trigonal ordered Cd0.2Zn0.8S (space group P3m1, trigonal), vacancy on the cadmium sublattice (V_Cd), site 1a at 0 0 0.21, in the growth that favours it most by r²SCAN with HSE06 band edges (remark: further charges may be stable) => ΔH_f (E_F = E_VBM + E_g/2) 0.64 eV
rhombohedral NdBa2SbO6 (space group R-3, rhombohedral), magnesium-for-neodymium substitution (Mg_Nd), in the growth that favours it most by r²SCAN with HSE06 band edges => ΔH_f (E_F = E_VBM + E_g/2) -0.56 eV
distorted antiperovskite Ca3AsN, vanadium-for-calcium substitution, site 4c at 0.01 0.25 0.04, in the growth that favours it most by r²SCAN with HSE06 band edges => ΔH_f (E_F = E_VBM + E_g/2) 1.45 eV
rhombohedral Au3K3Sb2 (space group R-3m, rhombohedral), interstitial hydrogen atom (H_i), in the growth that favours it most by r²SCAN+rVV10 with HSE06 band edges => ΔH_f (E_F = E_VBM + E_g/2) 1.44 eV
orthorhombic Ta3LaO9 (space group Pnma, orthorhombic), vacancy on the lanthanum sublattice (V_La), in the growth that favours it most by r²SCAN with HSE06 band edges => ΔH_f (E_F = E_VBM + E_g/2) 1.98 eV
rhombohedral Sb2TeSe2 (space group R3m, rhombohedral), vacancy on the selenium sublattice (V_Se), site 3a at 0 0 0.83, in the growth that favours it most by r²SCAN+rVV10 with HSE06 band edges (remark: further charges may be stable) => ΔH_f (E_F = E_VBM + E_g/2) 0.91 eV
monoclinic CdAg2GeTe3Se (space group Cm, monoclinic), interstitial hydrogen atom (H_i), in the growth that favours it most by r²SCAN+rVV10 with HSE06 band edges (remark: further charges may be stable) => ΔH_f (E_F = E_VBM + E_g/2) 1.48 eV
2H-tungsten diselenide, ruthenium-for-tungsten substitution (Ru_W), in the growth that favours it most by r²SCAN+rVV10 with HSE06 band edges => ΔH_f (E_F = E_VBM + E_g/2) 1.81 eV